r²SCAN predicts that orthorhombic BaY5Zn6 (Cmmm) has a unscreened plasma energy of free electrons of 2.98 eV, a least unscreened plasma energy over polarisations of 2.65 eV, a lowest plasmon of 12.07 eV, a plasmonic quality −ε1/ε2 at 633 nm of 0.01, a sunlight absorbed by an opaque piece of 45 % and a daylight through a 10 nm film of 27 %.

r²SCAN gives HfFeRhSn (F-43m) a unscreened plasma energy of free electrons of 2.87 eV, a lowest plasmon of 15.43 eV, a sunlight absorbed by an opaque piece of 52 %, a daylight through a 10 nm film of 32 % and a mean interband ε2 from 800 to 2500 nm of 28.